Calculated properties

formula & case & theory & remark & C_Q(¹⁷O) [MHz] & quadrupolar asymmetry parameter η_Q \\
\hline
low-density a-InGaZnO4 model with ρ = 5.24 g·cm⁻³ & O atom (bonded to 2 Ga and 1 Zn at 1.84 to 1.89 Å), defect-free, melt-quenched sample 4 & r²SCAN & such values missed their lab check; a learned potential made the glass & 5.05 & 0.50 \\